Calculated properties

With r²SCAN+D4, we obtain for the ZnCd2S3 (0 1 0) surface (Pmn21) (12.1 Å thick layer) an E_surf of 0.59 J m⁻².

Calculations on Ti2GeO6 (P42/mnm) with r²SCAN+D3(BJ)-ATM yield a cell volume per atom of 10.0 Å^3/atom.

Calculations on As replacing S (site 2 of 3) in a sheet of Pt2HfS3Se3 (substituted fraction x = 1/9) with r2SCAN meta-GGA yield a substitution energy E_sub of 0.60 eV.

With r²SCAN+SOC, we obtain for Rh3Y2Ge (R-3m) a density of states N(E) averaged over approximately E_F ± 0.4 eV of 0.509 states/eV per atom.

Calculations on the Y2MgF8 (1 1 0) surface (C2/m) (11.0 Å thick layer) with vdW-DF-cx (remark: doubtful: it includes the strain energy of another functional's geometry) yield an E_surf of 1.23 J m⁻².

With optB88-vdW, we obtain for the Ir2BaAs2 (1 0 0) surface (I4/mmm) (8.1 Å thick layer) a density of states N(E) averaged over approximately E_F ± 0.2 eV of 0.305 states/eV per atom.

With DFT (PBEsol), we obtain for Mo2Nb2CN3 (P2/m) a cell volume per atom of 10.2 Å^3/atom.

With r2SCAN meta-GGA, we obtain for the RhNbTaTi (1 1 0) surface (F-43m) (8.9 Å thick layer) a WF of 4.39 eV.

With HSE06 hybrid DFT, we obtain for a neutral interstitial H atom in Al7As6Sb (R3m) (42-atom supercell) a calculated widest band gap in the vicinity of the Fermi level of 1.266 eV and a calculated energy of the lowest unoccupied state relative to the highest occupied state of 0.000 eV.

Calculations on a neutral Mg vacancy in Ca2Mg3Zn (R-3m) (24-atom cell, from the pure elements) with HSE06 hybrid DFT (remark: doubtful: it includes the strain energy of another functional's geometry) yield a formation energy of 0.89 eV.

With r2SCAN meta-GGA, we obtain for the Ni4Pt2Co (11-20) surface (R3m) (3.9 Å thick layer) an E_surf of 2.16 J m⁻².

Calculations on the (0001) surface of Fe6Ga (R-3m) (17.1 Å film) with HSE06 hybrid DFT (remark: doubtful) yield a spin polarization P close to the Fermi level of -42.99 %.

With HSE06 hybrid DFT, we obtain for the PtSrTeO6 (11-20) surface (P312) (10.5 Å thick layer) a CBM depth below vacuum of 4.58 eV.

Calculations on Zn3Au4Pd2Mg3 (Imm2) with DFT (PBEsol) yield a ρ_calc of 11.27 g/cm^3, a ⟨d_NN⟩ of 2.689 Å, a cell parameter a of 4.452 Å, a lattice constant b of 13.40 Å, a lattice constant c of 6.274 Å and an average distance d_avg from Pd to the 12 nearest atoms of 2.854 Å.

Calculations on Na replacing Ta in MoTaN (P4/nmm) (substituted fraction x = 1/8) with r2SCAN meta-GGA yield a density of states N(E) averaged over approximately E_F ± 0.4 eV of 0.293 states/eV per atom.

Calculations on InBiCu2Se4 (I-42m) with r2SCAN meta-GGA yield a cell parameter a of 5.995 Å and a lattice constant c of 11.67 Å.

Calculations on a neutral Cu-on-Se antisite defect (next to 1 Cu and 3 Ti) in InTi4CuSe8 (I-4m2) (28-atom supercell) with PBEsol+DMFT yield a largest long-lived d-shell local moment in the paramagnetic state of 0.608 μ_B and a maximum instantaneous local moment of a d shell of 1.622 μ_B.

With DFT-LDA, we obtain for a neutral Ge-on-Sn antisite defect (4-fold site) in Sn3Ge2SiN8 (Cm) (vs. pure elements, 28 atoms/cell) (remark: doubtful: it includes the strain energy of another functional's geometry) a formation energy of -0.13 eV.

With r²SCAN+rVV10, we obtain for Ni5CoRh4 (C2/m) a magnetic moment of 0.99 μB per atom.

Calculations on CaBi2S4 (R-3m) with r²SCAN+D3(BJ) yield a m_e* of 0.31 m0.

Calculations on the TaLa2N3O (1 0 0) surface (Immm) (9.9 Å thick layer) with r²SCAN+rVV10 yield a CBM depth below vacuum of 1.95 eV.

With DFT (PBEsol), we obtain for the (100) surface of WMo (P4/nmm) (6.7 Å film) a WF of 4.85 eV.

With HSE06 hybrid DFT, we obtain for K replacing Ca in FeCaSrBaO6 (F-43m) (substituted fraction x = 1/4) (remark: doubtful: it includes the strain energy of another functional's geometry) a substitution energy E_sub of 3.73 eV.

With HISS, we obtain for the CdSiN2 (0 1 0) surface (Pna21) (16.7 Å thick layer) a calculated min. direct gap of 3.705 eV.